orthorhombic GaS (gallium monosulfide) [Fmm2, no. 42] by r2SCAN+rVV10 → formation energy from the elements -0.8 eV atom⁻¹; vs measured: GaS (P63/mmc): formation enthalpy -209.2 kJ/mol (298.15 K)
BaSr2Zn [P4mm] by HSE06 (remark: doubtful: it includes the strain energy of another functional's geometry) → formation energy from the elements -0.1 eV atom⁻¹
tetragonal Ga$_{5}$P$_{3}$Sb$_{2}$ [I$\bar{4}$m2, no. 119] by r2SCAN → theoretical density 4.857 g/cm3, mean NN distance 2.444 Å, cell parameter a 4.045 Å, average nearest-neighbor distance at the 4-coordinate Ga site 2.481 Å
MgGeSe2 [P63mc] by r2SCAN+rVV10 (remark: without LO-TO splitting) → highest phonon wavenumber at q = 0 (without LO–TO splitting) 318 cm^-1
monoclinic Cd$_{2}$AgCuBa$_{2}$S$_{5}$ [Cm, no. 8] by AM05 → direction-averaged hole mass m$_{h}$ (harmonic mean) 0.678 m_e
tetragonal MnGa$_{2}$ intermetallic [P4/mmm, no. 123] by PET-OMat-S (machine-learned potential) → formation energy from the elements -0.2 eV atom⁻¹
tetragonal Ge$_{3}$Si [P$\bar{4}$m2, no. 115], uniaxially strained by -1.5% along [001] by GFN1-xTB (tight binding) → E$_{strained}$ − E$_{unstrained}$ 1.186 meV per atom, σ$_{uniaxial}$ (tensile > 0) -1.035 GPa
tetragonal MgCdRh$_{2}$N$_{2}$ (magnesium cadmium rhodium nitride) [P4/mmm, no. 123] by HSE12s → compression modulus 151 GPa
trigonal PbSiC [P$\bar{3}$m1, no. 164] by r2SCAN → formation energy from the elements 0.7 eV atom⁻¹
trigonal FeMoAl intermetallic [P$\bar{3}$m1, no. 164] by GAM (remark: not the ground state) → net magnetic moment μ 0.7 Bohr magnetons per atom
hexagonal LaNi$_{2}$Ga intermetallic [P6$_{3}$/mmc, no. 194] by HSE06 → V/N 18 Å³ per atom
TiTaCu [P4/nmm] by r2SCAN+SOC → V/N 15 Å³ per atom
W4Si7Ge [Imm2] by r2SCAN+SOC → formation energy from the elements -0.2 eV atom⁻¹
monoclinic SO$_{3}$ (sulfuric anhydride) [P2$_{1}$/c, no. 14] by HSE06+D3(BJ) → computed direct gap E$_{g}$,dir 7.846 eV
B2 CoAl [Pm-3m], +2% biaxial strain in the (111) plane by AM05 (remark: without LO-TO splitting) → highest phonon wavenumber at q = 0 (without LO–TO splitting) 354 cm^-1
trigonal ScGaWO$_{6}$ (scandium gallium tungsten oxide) [P$\bar{3}$1c, no. 163] by PBEsol → min. optical phonon freq. at Γ (imag. as negative) 65.85 cm^-1, orientationally averaged electronic relative permittivity ε$_{r}$,∞ 5.710, direction-averaged n(0) 2.390, optical birefringence (extraordinary minus ordinary) -0.224
rhombohedral Be$_{3}$CdZn$_{3}$Te$_{7}$ (beryllium cadmium zinc telluride) [R3m, no. 160] by r2SCAN → electron effective mass m* 0.17 m_e
CdHg3STe3 [Amm2], -0.8% biaxial strain in the (001) plane by Stillinger-Weber (force field) (remark: without LO-TO splitting) → highest phonon wavenumber at q = 0 (without LO–TO splitting) 336 cm^-1
monoclinic SrCaO$_{4}$ (strontium calcium oxide) [C2, no. 5] by r2SCAN+D3(BJ)-ATM → direction-averaged hole mass m$_{h}$ (harmonic mean) 1.600 m_e
trigonal Ca$_{3}$Mg$_{2}$Cu$_{2}$As$_{4}$ (calcium magnesium copper arsenide) [P$\bar{3}$m1, no. 164] by PET-OMat-S+D3(BJ) (machine-learned potential) → V/N 21 Å³ per atom
tetragonal KCaP (potassium calcium phosphide) [P4/nmm, no. 129] by PBEsol → compression modulus 26 GPa
6H-carborundum [P6$_{3}$mc, no. 186], (10$\bar{1}$0) biaxial strain, ε$_{∥}$ = +1%, ε$_{⊥}$ = 0 by LC-ωPBE → computed energy band gap 7.7 eV; vs measured: unstrained SiC (α (mainly 6H), P63mc): band gap 2.86 eV (298 K)
hexagonal Fe$_{6}$BGe$_{2}$ [P$\bar{6}$2m, no. 189] by HSE06 (remark: doubtful: the cells may be in different spin or electronic states, so their differences needn't come from the stated change) → net magnetic moment μ 1.8 Bohr magnetons per atom
tetragonal Zr$_{4}$FeNi intermetallic [P4/mmm, no. 123] by HSE06 (remark: doubtful; without LO-TO splitting) → highest phonon wavenumber at q = 0 (without LO–TO splitting) 216 cm^-1
orthorhombic TbGeBi [Cmcm, no. 63] by HSE06 → V/N 26 Å³ per atom
rhombohedral PbGe$_{4}$SiN$_{8}$ [R3m, no. 160] by PET-OMat-S (machine-learned potential) → V/N 11 Å³ per atom
Zr2O [P-3m1] by PBEsol → V/N 16 Å³ per atom
hcp gold, uniaxially strained by +1% along [11$\bar{2}$0] by LDA → average DOS within approximately ±0.2 eV of the Fermi level 0.294 states/eV per atom, mean magnitude of the group velocity on the Fermi surface 12.95 10⁵ m/s
hexagonal AgAlO$_{2}$ (silver aluminum oxide) [P6$_{3}$/mmc, no. 194], uniaxially strained by +2% along [0001] by PBEsol → E$_{strained}$ − E$_{unstrained}$ 5.972 meV per atom, σ$_{uniaxial}$ (tensile > 0) 8.860 GPa
orthorhombic Ca$_{2}$Bi$_{3}$ intermetallic [Immm, no. 71] by r2SCAN → V/N 32 Å³ per atom
Ag2AlGaS4 [I-4] by r2SCAN → formation energy from the elements -0.8 eV atom⁻¹
tetragonal Y$_{4}$LaAl$_{5}$ intermetallic [P4/mmm, no. 123] by r2SCAN → average DOS within approximately ±0.2 eV of the Fermi level 0.354 states/eV per atom